free-standing (101) slab of polar orthorhombic (Pca21) HfO₂ with 8 cation layers, polar axis c, in-plane lattice relaxed, with areas as cut, bare, faces named by its polarization as cut by r2SCAN+rVV10 (remark: not checked against measurements; the film left that phase as it relaxed, and what it became depends on the search) -> lower principal in-plane strain from the bulk's lattice (positive if tensile) -9.99 %, higher principal in-plane strain from the bulk's lattice (positive if tensile) 4.78 %, energy gained by relaxing the in-plane lattice 239.4 meV per cation